Calculated properties

Calculations on a magnesium-for-tin substitution in NiAs-type AuSn (1 out of 16) with PBEsol (remark: doubtful) yield a substitution energy of -0.51 eV.